Calculated properties

Task: estimate the LDA (VWN) result for the (110) face of Mo8Ti (I4/mmm) (13.3-Å-thick slab) (remark: doubtful: it includes the strain energy of another functional's geometry).
Answer: surface energy γ 3.21 J/m2

Task: estimate the HISS result for the (11-20) face of trigonal ZrLi2F6 (10.0-Å-thick slab) (remark: doubtful: it includes the strain energy of another functional's geometry).
Answer: surface energy γ 0.71 J/m2

Task: estimate the DFT (PBEsol) result for the (001) face of HgTl2SiTe4 (I-42m) (7.0-Å-thick slab).
Answer: surface energy γ 0.55 J/m2

Task: estimate the DFT (PBEsol) result for the (110) face of ZnIr2Sc3 (P4/mmm) (9.0-Å-thick slab).
Answer: surface energy γ 1.70 J/m2